Calculated properties

| Compound | Case | Functional | Remark | Adsorption energy (negative if bound) [eV] |
|---|---|---|---|---|
| MeSH adsorbed on amorphous SiO2 with 4.1 OH per nm² | coverage 0.69 per nm², intact | rev-vdW-DF2//r²SCAN+rVV10 | the same calculation in r2SCAN+rVV10 missed its lab check; one small patch, and a learned potential made the glass; the surface is metastable, as it has a lower form | -0.64 |